Simulation summary

Q: What does BEEF-vdW on rev-vdW-DF2 geometries give for an ordered monolayer of the amine C10H6F17N (R-NH2 → RNH2*, R = 1H,1H,2H,2H-perfluorodecyl) on (111) face of bare gold (remark: this kind of calculation missed its lab check; without the herringbone reconstruction)?
A: The packing density with the lowest energy per molecule among 2.29, 2.75 and 3.43 is 2.29 molecules/nm².